Calculated properties

HfMn3Fe3Si6 in No. 3 | DFT (PBEsol) (remark: not the ground state) | average bond length from Si to its 6 closest atoms: 2.429 angstrom
ordered Sn0.25Si0.5Ge0.25O2 in No. 2 | DFT (r2SCAN) | average bond length from Si to its 6 closest atoms: 1.808 angstrom
ordered Si0.5Ge0.5O2 in No. 30 | DFT (r2SCAN) | average bond length from Si to its 6 closest atoms: 1.802 angstrom
PtPdCo2Si3Ge in No. 6 | DFT (PBE) | average bond length from Si to its 6 closest atoms: 2.441 angstrom | average bond length from Ge to its 6 closest atoms: 2.453 angstrom
ordered Tl3Si0.5Ge0.5F7 in No. 65 | DFT (r2SCAN) | average bond length from Si to its 6 closest atoms: 1.700 angstrom
ordered Sn0.25Si0.25Ge0.5O2 in No. 2 | DFT (r2SCAN) | average bond length from Si to its 6 closest atoms: 1.815 angstrom
ordered HfSi0.5Ge0.5O4 in No. 71 | DFT (PBE) | average bond length from Si to its 6 closest atoms: 1.851 angstrom
ordered Ge0.25Si0.75O2 in No. 10 | DFT (PBEsol) | average bond length from Si to its 6 closest atoms: 1.792 angstrom
PtPdCo2Si2Ge2 in Pm | DFT (PBE) | average bond length from Si to its 6 closest atoms: 2.462 angstrom | average bond length from Ge to its 6 closest atoms: 2.470 angstrom
ordered Si0.5Ge0.5SSe in No. 11 | PBE+D3(BJ) | average bond length from Si to its 6 closest atoms: 2.395 angstrom